DFT results

We ran r2SCAN+rVV10 on Cu2BaGeS4 (#152) and found that its highest principal lattice thermal conductivity (LTC) at 300 K from an r2SCAN phonon BTE calculation is 2.18 W m⁻¹ K⁻¹.
We ran r2SCAN meta-GGA on monticellite (CaMgSiO4) (Pnma) and found that its highest principal lattice thermal conductivity (LTC) at 300 K from an r2SCAN phonon BTE calculation is 7.75 W m⁻¹ K⁻¹.